Calculated properties

Task: estimate the HISS result for near-interfacial O_i defect in an a-ZrO<sub>2</sub>/a-Al<sub>2</sub>O<sub>3</sub> stack (d = 4.4 Å into a-ZrO<sub>2</sub> (interface 2), coordination 2 O + 1 Zr for charge +2 and 3 Zr for charge -2) (remark: one site in one model; a metastable level in HSE06; the same calculation in HSE06 missed its lab check).
Answer: 0/-1 trap level above the valence band edge of amorphous ZrO<sub>2</sub> 2.49 eV

Task: estimate the HSE06 result for V_O with 2 added H near the a-ZrO<sub>2</sub>/a-SiO<sub>2</sub> interface (depth in a-ZrO<sub>2</sub> = 1.2 Å, relative to interface 1) (remark: one site in one model; this method missed its lab check).
Answer: +2/0 trap level above the valence band edge of amorphous ZrO<sub>2</sub> 3.45 eV